DFT results

Crystal  Case  Functional  Remark  Result
In-Ga-Zn oxide (amorphous, 2:1:1 metal atomic ratio)  In atom (with a share of the trapped electrons; neighbours O at 2.10, 2.27 and 2.53 Å; nearest metal Zn at 2.60 Å; 3.08 Å from the defect) at interstitial H (charge -1; as a hydroxyl; nearest metals In at 2.6 Å, In at 2.6 Å, Ga at 2.6 Å, In at 3.0 Å and In at 3.1 Å)  r2SCAN  such values missed their lab check, which had only other elements; a learned potential made the glass; it may ionize in a larger cell; metals trap two of the electrons, and in HSE06 such forms are almost never as stable as charge +1; includes a lasting rearrangement of the glass  C_Q(¹¹⁵In) -384 MHz; η (EFG) 0.33
amorphous In-Ga-O with In:Ga = 3:1  In atom (bonded to 5 O; 3.79 Å from the defect) at interstitial H (charge -1; as a hydroxyl; nearest metals Ga at 2.5 Å, In at 2.6 Å, In at 2.9 Å, Ga at 3.0 Å and In at 3.1 Å)  r2SCAN  such values missed their lab check, which had only other elements; a learned potential made the glass; metals trap two of the electrons, and in HSE06 such forms are almost never as stable as charge +1  C_Q(¹¹⁵In) 135 MHz; η (EFG) 0.26
In₂O₃ in the amorphous phase  In atom (bonded to 6 O at 2.10 to 2.30 Å) (the higher in coupling of 2 such), non-defective cell, melt-quench realization 1  r²SCAN with semicore states  such values missed their lab check, which had only other elements; a learned potential made the glass  C_Q(¹¹⁵In) 202 MHz
amorphous In-Ga-O with In:Ga = 2:1  In atom (bonded to 5 O and 1 H; to 6 O without the defect; 1.94 Å from the defect) at an O vacancy holding one H (charge +1; as H on metal; the missing O was bonded to 3 In and 1 Ga; nearest metals In at 2.1 Å, Ga at 2.1 Å, In at 2.4 Å, In at 2.6 Å and In at 3.3 Å)  HSE06 on r²SCAN geometries  such values missed their lab check, which had only other elements; a learned potential made the glass  C_Q(¹¹⁵In) -243 MHz
In-Ga-Zn oxide (amorphous, 4:2:3 metal atomic ratio)  In atom (bonded to 6 O at 2.06 to 2.32 Å), non-defective cell, melt-quench realization 3  LAK on r²SCAN geometries  such values missed their lab check, which had only other elements; a learned potential made the glass  C_Q(¹¹⁵In) -297 MHz
In-Ga-Zn oxide (amorphous, 5:1:3 metal atomic ratio)  In atom (bonded to 4 O; to 5 O without the defect; 2.56 Å from the defect) at an O vacancy holding two H (charge 0; as two H on metals; the missing O was bonded to 3 In and 1 Zn; nearest metals In at 1.9 Å, In at 2.5 Å, In at 2.5 Å, Zn at 2.6 Å and In at 3.6 Å)  LAK on r²SCAN geometries  such values missed their lab check, which had only other elements; a learned potential made the glass  C_Q(¹¹⁵In) -293 MHz
amorphous In-Zn-O with In:Zn = 1:2  In atom (bonded to 6 O; 2.37 Å from the defect) at an O vacancy (charge +2; the missing O was bonded to 4 In; nearest metals In at 2.4 Å, In at 2.4 Å, In at 2.5 Å, In at 2.7 Å and Zn at 3.0 Å)  r2SCAN  such values missed their lab check, which had only other elements; a learned potential made the glass; the structure isn't a minimum in HSE06  C_Q(¹¹⁵In) 134 MHz; η (EFG) 0.29
InGaZnO₄ in a low-density amorphous state at 4.75 g/cm³  In atom (bonded to 5 O; 3.18 Å from the defect) at an O vacancy holding one H (charge +1; as H on metal; the missing O was bonded to 2 In, 1 Ga and 1 Zn; nearest metals Zn at 2.1 Å, Ga at 2.2 Å, In at 2.6 Å, In at 2.7 Å and Ga at 3.3 Å)  r2SCAN  such values missed their lab check, which had only other elements; a learned potential made the glass; the sign means little, as η is near 1  C_Q(¹¹⁵In) -103 MHz; η (EFG) 0.99
amorphous In-Zn oxide (In:Zn = 1:5)  In atom (bonded to 4 O; to 6 O without the defect; 2.59 Å from the defect) at an O vacancy (charge 0; the missing O was bonded to 3 In and 2 Zn; nearest metals In at 1.5 Å, Zn at 2.2 Å, Zn at 2.3 Å, In at 2.6 Å and In at 2.6 Å)  HSE06 on r²SCAN geometries  such values missed their lab check, which had only other elements; a learned potential made the glass  C_Q(¹¹⁵In) 109 MHz
amorphous In-Zn-O with In:Zn = 1:3  In atom (bonded to 4 O; to 5 O without the defect; 2.46 Å from the defect) at an O vacancy holding two H (charge +2; as one H on metal and a hydroxyl; the missing O was bonded to 2 In and 2 Zn; nearest metals Zn at 1.8 Å, Zn at 2.3 Å, In at 2.5 Å, In at 2.6 Å and Zn at 2.8 Å)  r2SCAN  such values missed their lab check, which had only other elements; a learned potential made the glass  C_Q(¹¹⁵In) -151 MHz; η (EFG) 0.21
amorphous In-Zn oxide (In:Zn = 5:1)  In atom (bonded to 5 O; 2.74 Å from the defect) at an O vacancy (charge +2; the missing O was bonded to 3 In; nearest metals In at 2.0 Å, In at 2.3 Å, In at 2.7 Å, In at 3.2 Å and In at 3.3 Å)  LAK on r²SCAN geometries  such values missed their lab check, which had only other elements; a learned potential made the glass  C_Q(¹¹⁵In) 356 MHz
amorphous In-Ga-Zn oxide (In:Ga:Zn = 3:1:2)  In atom (bonded to 5 O at 2.07 to 2.28 Å), defect-free, quenched sample 1  r2SCAN  such values missed their lab check, which had only other elements; a learned potential made the glass  C_Q(¹¹⁵In) 94 MHz; η (EFG) 0.56
In-Ga-Zn oxide (amorphous, 4:1:1 metal atomic ratio)  In atom (bonded to 6 O at 2.09 to 2.44 Å), non-defective cell, melt-quench realization 2  LAK on r²SCAN geometries  such values missed their lab check, which had only other elements; a learned potential made the glass  C_Q(¹¹⁵In) 212 MHz
amorphous In-Ga-Zn oxide (In:Ga:Zn = 1:1:2)  In atom (bonded to 6 O; to 5 O without the defect; 2.76 Å from the defect) at an O vacancy holding two H (charge +2; as one H on metal and a hydroxyl; the missing O was bonded to 2 In and 2 Zn; nearest metals In at 2.0 Å, Zn at 2.5 Å, In at 2.8 Å, Zn at 3.1 Å and Zn at 3.5 Å)  r2SCAN  such values missed their lab check, which had only other elements; a learned potential made the glass  C_Q(¹¹⁵In) 253 MHz; η (EFG) 0.49
In-Ga-Zn oxide (amorphous, 1:3:2 metal atomic ratio)  In atom (with a share of the trapped electrons; neighbours O at 2.20, 2.30 and 2.45 Å; nearest metal Ga at 3.03 Å; 2.65 Å from the defect) at interstitial H (charge -1; as a hydroxyl; nearest metals Zn at 2.4 Å, In at 2.7 Å, In at 2.8 Å, Ga at 2.8 Å and Ga at 3.0 Å)  HSE06 on r²SCAN geometries  such values missed their lab check, which had only other elements; a learned potential made the glass; it may ionize in a larger cell; metals trap two of the electrons, and in HSE06 such forms are almost never as stable as charge +1  C_Q(¹¹⁵In) -265 MHz; η (EFG) 0.78
In-Ga-Zn oxide (amorphous, 3:1:1 metal atomic ratio)  In atom (bonded to 5 O; 3.83 Å from the defect) at an O vacancy holding one H (charge +1; as H on metal; the missing O was bonded to 2 In, 1 Ga and 1 Zn; nearest metals Ga at 1.9 Å, In at 2.4 Å, In at 2.5 Å, Zn at 2.6 Å and In at 3.4 Å)  r2SCAN  such values missed their lab check, which had only other elements; a learned potential made the glass  C_Q(¹¹⁵In) -271 MHz; η (EFG) 0.60